Computed values

V4Pt in R-3m by PET-MAD-S 1.6 (machine-learned potential) -> volume per atom 14 Å³ per atom
Y2Se2Te in Immm by HSE06 -> volume per atom 32 Å³ per atom
Heusler MnFe₂Ge by SevenNet-l3i5 (machine-learned potential) -> volume per atom 12 Å³ per atom
CaCuO2 in Cmmm by r2SCAN+rVV10 -> volume per atom 12 Å³ per atom